Computed values

When TiMnAlGa (I4/mmm) is calculated with optB88-vdW, the average DOS within approximately ±0.4 eV of the Fermi level is 0.702 states/eV per atom, the spin polarisation near the Fermi level is -11.18 % and the largest atomic spin magnetic moment is 2.260 μB.
We ran DFT-r2SCAN on GaPt₂Al₄Si (P6̄m2) and found that its density is 7.743 g/cm³, its average distance from each atom to its closest neighbor is 2.507 Å, its lattice parameter along the a axis is 4.431 Å, its lattice parameter c is 7.515 Å and its ⟨d⟩ from the Al site to its 11 NNs is 2.787 Å.
We ran DFT-HSE06 on ordered In₀.₆₂₅Al₀.₃₇₅Sb (R3m) and found that its computed energy gap is 0.76 eV.
We ran DFT-r2SCAN on Nb4WC2N3 (P-6m2) and found that its room-temperature resistivity is 29.7 micro-ohm cm.
We ran DFT-r2SCAN on CuAgCoTi (F4̄3m) and found that its formation enthalpy is 0.08 eV/atom.
When PtNbSi (P6₃mc) is calculated with PET-OMat-S (machine-learned potential), the formation enthalpy is -0.60 eV/atom.
When Pb₃GeSe₄ (P4/mmm) is calculated with r2SCAN+SOC, the formation enthalpy is -0.42 eV/atom.
We ran HSEsol+SOC on Sn₂ReHfS₈ (C2/m) and found that its average DOS within approximately ±0.4 eV of the Fermi level is 0.267 states/eV per atom.
When InZnAu₄Sr (I4̄m2) is calculated with HISS, the average DOS within approximately ±0.2 eV of the Fermi level is 0.325 states/eV per atom.
We ran r2SCAN+SOC on ordered Ga₀.₂₅Sc₀.₅Al₀.₂₅N (Pmmm) and found that its formation enthalpy is -1.36 eV/atom.
We ran GFN1-xTB (tight binding) on PbSi₄C₅ (I4̄) and found that its hole conductivity effective mass (directional harmonic mean) is 0.948 m₀.
We ran DFT-r2SCAN on ordered In₀.₂₅Al₀.₇₅P₀.₂₅Sb₀.₇₅ (R3m) and found that its minimum optical phonon frequency ω_min at the Γ point (imaginary modes negative) is 42.36 1/cm.
When Pb3SnSe3S (Cm) is calculated with HISS (remark: doubtful: the cells may differ in a second way, such as a distortion that only some of them made, so their differences needn't come from the stated change), the CBM effective mass is 0.17 m₀.
We ran DFT-HSE06 on boron nitride (F4̄3m) (+3.6% [001] uniaxial strain) and found that its density is 3.461 g/cm³, its average distance from each atom to its closest neighbor is 1.570 Å, its shortest N–X distance (X in the first shell) is 1.570 Å, its longest N–neighbour distance in the first coordination sphere is 1.570 Å and its mean strain normal to the load axis is -0.570 %. Experimentally, unstrained BN (cubic (borazon), F-43m) has a density of 3.45 g/cm³ (single crystal).
We ran DFT-HSE06 on MnP-type PdGe (Pnma) and found that its average DOS within approximately ±0.4 eV of the Fermi level is 0.260 states/eV per atom and its Γ-point frequency of the computational cell's topmost phonon branch is 240.8 1/cm.
We ran DFT-HSE06 on Zn₄Mg₂S₅Se (Pmm2) and found that its computed energy gap is 1.11 eV.
We ran DFT-PBEsol on Mg2SeTe (P4/mmm) (remark: doubtful) and found that its mean clamped-ion dielectric constant is 7.786 and its zero-frequency electronic refractive index (directional average) is 2.790.
When disilver trioxide (Fdd2) (biaxial ε∥ = -3%, (100) plane) is calculated with optB88-vdW (remark: doubtful: it relaxed to a cell whose proportions differ from the given one's by over 8%), the energy relative to the unstrained structure is 11.69 meV/atom and the average in-plane stress (tensile positive) is -4.950 GPa.
When ordered Sn₀.₁Ge₀.₁Si₀.₈ (Cm) is calculated with PET-OMat-S (machine-learned potential), the longitudinal acoustic velocity (polycrystalline average) is 6.780 km s⁻¹, the polycrystalline transverse sound velocity is 4.034 km s⁻¹ and the Debye temperature from elastic constants is 474.7 K.
We ran PET-OMat-S (machine-learned potential) on BeHgCd₂S₄ (R3m) and found that its formation enthalpy is -0.51 eV/atom.
When BiAlSe (P2₁/m) (-2.4% [010] uniaxial strain) is calculated with rVV10, the volume is 30.3 Å³ per atom.
When C₂BiO₃ (C2/m) (biaxial ε∥ = -2.4%, (100) plane) is calculated with rVV10 (remark: without LO-TO splitting), the ω_max(Γ) is 1752 1/cm.
We ran DFT-HSE06 on Ga₂CuPd₃ (P4/mmm) (remark: without LO-TO splitting) and found that its ω_max(Γ) is 201 1/cm.
We ran SCAN on Al₂ZnAgY (I4mm) (in the YCuZnAl₂ lattice) and found that its average DOS within approximately ±0.2 eV of the Fermi level is 0.345 states/eV per atom.